When SrAuSn (space group P-6m2) is calculated with r2SCAN, the mean atoms-in-molecules (AIM) charge on Sr is 1.42 e, the mean atoms-in-molecules (AIM) charge on Au is -1.08 e and the mean atoms-in-molecules (AIM) charge on Sn is -0.33 e.

When RbPaCl5 (space group C2/c, no. 15) is calculated with r2SCAN+rVV10, the mean atoms-in-molecules (AIM) charge on Rb is 0.89 e, the mean atoms-in-molecules (AIM) charge on Pa is 2.48 e and the mean atoms-in-molecules (AIM) charge on Cl is -0.67 e.

We ran r2SCAN on K2NaCuF6 (space group Fm-3m) and found that its mean atoms-in-molecules (AIM) charge on K is 0.90 e, its mean atoms-in-molecules (AIM) charge on Na is 0.90 e, its mean atoms-in-molecules (AIM) charge on Cu is 1.75 e and its mean atoms-in-molecules (AIM) charge on F is -0.74 e.

When Nb6RhPd (space group I4/mmm, no. 139) is calculated with r2SCAN, the mean atoms-in-molecules (AIM) charge on Nb is 0.41 e, the mean atoms-in-molecules (AIM) charge on Rh is -1.31 e and the mean atoms-in-molecules (AIM) charge on Pd is -1.13 e.

When Ni6CuAl5 (space group Immm, no. 71) is calculated with r2SCAN, the mean atoms-in-molecules (AIM) charge on Ni is -1.56 e, the mean atoms-in-molecules (AIM) charge on Cu is -0.12 e and the mean atoms-in-molecules (AIM) charge on Al is 1.90 e.

When Ca2AuAs (space group Fm-3m, no. 225) is calculated with r2SCAN, the mean atoms-in-molecules (AIM) charge on Ca is 1.41 e, the mean atoms-in-molecules (AIM) charge on Au is -1.20 e and the mean atoms-in-molecules (AIM) charge on As is -1.63 e.

When SrLa2Rh9 (space group R-3m, no. 166) is calculated with r2SCAN, the mean atoms-in-molecules (AIM) charge on Sr is 1.36 e, the mean atoms-in-molecules (AIM) charge on La is 1.43 e and the mean atoms-in-molecules (AIM) charge on Rh is -0.47 e.

When Sc2Ti2Ge2C (space group I4/mmm, no. 139) is calculated with r2SCAN, the mean atoms-in-molecules (AIM) charge on Sc is 1.57 e, the mean atoms-in-molecules (AIM) charge on Ti is 1.40 e, the mean atoms-in-molecules (AIM) charge on Ge is -1.92 e and the mean atoms-in-molecules (AIM) charge on C is -2.11 e.